Simulation summary

formula & system & theory & remark & nuclear quadrupole coupling constant C_Q of ⁶⁷Zn [MHz] \\
\hline
low-density a-InGaZnO$_4$ model with ρ = 5.53 g·cm⁻³ & Zn atom (bonded to 4 O; 3.10 Å from the defect) at interstitial H (charge +1; as a hydroxyl; nearest metals In at 2.6 Å, In at 2.6 Å, Ga at 2.8 Å, Zn at 3.1 Å and In at 3.1 Å) & LAK on r2SCAN geometries & such values missed their lab check; a learned potential made the glass; includes a lasting rearrangement of the glass & 24.6 \\